Calculated properties

formula & space group & theory & mean distance from the Ru site to its 8 nearest neighbours [Å] \\
\hline
intermetallic Ta5Ru & C2/m & r2SCAN meta-GGA & 2.776 \\